Computed values

Compound	Theory	Remark	Ea (exchange mechanism, adatom with surface atom) [eV]
single adatom of Mo on W(110) with one quarter of its top-layer sites taken by Bi	r2SCAN+rVV10	not checked against measurements; the search for paths was incomplete; the adatom is metastable, as it's lower once it enters or rearranges the surface; it may sink or react before it hops; a saddle lies slightly off the traced path; the added element's arrangement is assumed	0.701
a single W adatom on one layer of pseudomorphic Zn on Cu(100)	RPBE	not checked against measurements; the adatom is metastable, as it's lower once it enters or rearranges the surface; functionals disagree on its spin; the added element's arrangement is assumed	0.051
one copper adatom on a 1×1 commensurate silver overlayer two atomic layers thick on Mo(110)	PBEsol	not checked against measurements; the added element's arrangement is assumed	0.811